When SrCrF6 (space group Fm-3m) is calculated with r2SCAN+U, the formation energy per atom is -3.26 eV/atom.
We ran r2SCAN+rVV10 on C₁₈H₂₀N₈NiO₂ (space group P1̄, triclinic) and found that its magnitude of the O quadrupole coupling constant is 10.2 MHz and its highest ν_NQR(O) is 2.74 MHz.
We ran r2SCAN meta-GGA on Cu₅Mg₂Zn (space group P4/mmm, tetragonal) and found that its formation energy per atom is -0.05 eV/atom.
When Zr3Au2Al4 (space group C2/m) is calculated with r2SCAN meta-GGA, the average volume per atom is 18.3 Å³ per atom.
We ran r2SCAN+rVV10 on Ga₄GeSb₂Se (space group I4̄2m, tetragonal) and found that its bulk modulus B0 is 58 GPa.
When AgCa₂Sr₈ (space group Immm, orthorhombic) is calculated with r2SCAN meta-GGA, the DOS at EF is 0.72 per eV per atom.
When BaGa₂Si₂ (space group Pnma, orthorhombic) is calculated with r2SCAN meta-GGA, the barium electric field gradient (Vzz) is -1.42 ×10²¹ V/m², the electric field gradient asymmetry η at the barium nucleus is 0.78, the magnitude of the Ba quadrupole coupling constant is 8.13 MHz and the highest ν_NQR(Ba) is 4.45 MHz.
We ran r2SCAN meta-GGA on AuPt₂V (space group P4/mmm, tetragonal) and found that its maximum spin moment within an atomic sphere is 1.19 μB.
When Ag₃Bi₄S₈ (space group C2/m, monoclinic) is calculated with r2SCAN meta-GGA, the shortest Ag–S bond length is 2.69 angstrom and the shortest Bi–S bond length is 2.75 angstrom.
When Fe₅Ti₆ (space group Immm, orthorhombic) is calculated with r2SCAN meta-GGA, the CIELAB lightness is 80, the CIE a* is 1, the CIE 1976 b* coordinate is -1 and the CIELAB chroma is 1.
When GeRu (space group Pm3̄m, cubic) is calculated with r2SCAN meta-GGA, the occupation n_4d per Ru atom is 7.5, the occupied Ru 4d band center relative to the Fermi level is -3.03 eV, the occupation n_4s per Ge atom is 1.3, the occupied Ge 4s band center relative to the Fermi level is -10.04 eV, the occupation n_4p per Ge atom is 2.5 and the occupied Ge 4p band center relative to the Fermi level is -5.13 eV.
We ran r2SCAN meta-GGA on Sr3Pd3Ga2 (space group Cmcm) and found that its mean Bader effective charge QB of Sr is 1.31 e, its mean Bader effective charge QB of Pd is -1.23 e and its mean Bader effective charge QB of Ga is -0.11 e.
We ran r2SCAN meta-GGA on Ba₃In₂O₉Te (space group Immm, orthorhombic) and found that its formation energy per atom is -2.29 eV/atom.
We ran r2SCAN+rVV10 on Ag₂Bi₂CsRb₃ (space group Pm, monoclinic) and found that its theoretical Eg (direct) is 1.14 eV and its theoretical SOC-corrected band gap is 0.85 eV.
We ran r2SCAN meta-GGA on Bi₂F₁₁Hf (space group Ibam, orthorhombic) and found that its plasma energy ħω_p is 1.50 eV, its root mean square (RMS) electron velocity on the Fermi surface is 2.42 ×10⁵ m/s, its electrical resistivity times electron MFP is 56.4 ×10⁻¹⁶ Ω m², its minimum plasma energy ħω_p is 0.32 eV, its largest principal plasma frequency is 1.92 eV and its figure of merit ρλ along the optimal transport axis is 33.0 ×10⁻¹⁶ Ω m².
When Tl2PdPt3S6 (space group P-3m1) is calculated with r2SCAN meta-GGA, the average electron effective mass is 0.36 m_0.